Calculations on Ba2ZrSnO6 (space group No. 123) (+1% biaxial strain in the (001) plane) with PBEsol yield a mean electron mass of 0.31 m_e.

With PBEsol, we obtain for ScGa3O6 (space group R3) a mean electron mass of 0.32 m_e.

Calculations on HfGeO4 (space group I-4m2) with PBEsol yield a mean electron mass of 0.51 m_e.

Calculations on Pb5Se3Te2 (space group No. 12) (-0.8% biaxial strain in the (0001) plane) with PBEsol (remark: doubtful: the gap is so narrow that the bands may be inverted) yield a mean electron mass of 0.11 m_e.

Calculations on BaHgF2Cl2 (space group No. 166) with PBE yield a mean electron mass of 0.94 m_e.

With PBE, we obtain for NaGeNO (space group No. 29) (+3% shear strain between [001] and [010]) a mean electron mass of 0.33 m_e.

With LDA, we obtain for SnGeSi2O8 (space group No. 44) (-1% biaxial strain in the (010) plane) a mean electron mass of 0.33 m_e.

With r2SCAN, we obtain for an ultrathin sheet of TiBr2 a mean electron mass of 1.26 m_e.